{"compound": "uncovered (111) face of copper", "system": "surface Cu atom (bonded to 9 Cu, and to N and 2 Si of the adsorbate; level with the adsorbate-free surface's top heavy atom) beside intact adsorbed trisilylamine, 1.14 nm⁻² coverage", "method": "r²SCAN ΔSCF on r²SCAN+rVV10 geometries", "remark": "its lab check passed, but had no case like this", "Cu 2p3/2 XPS peak position on a Fermi-referenced binding-energy scale calibrated with one measured line [eV]": 932.82, "Cu 2p3/2 chemical shift referenced to the substrate's own Cu 2p3/2 line [eV]": 0.02, "initial-state term of ΔE_B(Cu 2p3/2) relative to the substrate line [eV]": -0.10, "final-state relaxation term in BE(Cu 2p3/2) − BE(substrate Cu 2p3/2) [eV]": 0.12}